{"compound": "W2MoGeSi5", "space_group": "Cm", "system": "neutral Si-on-W antisite (next to 1 Ge and 9 Si), 27-atom cell, from the pure elements", "method": "GGA-PBEsol", "remark": "doubtful: it includes the strain energy of another functional's geometry", "defect formation energy [eV]": 4.18}
{"compound": "Hf3ZnN", "space_group": "Cmcm, no. 63", "system": "neutral interstitial zinc (Zn_i), 30-atom supercell", "method": "r²SCAN", "maximum host-atom displacement [Å]": 0.564}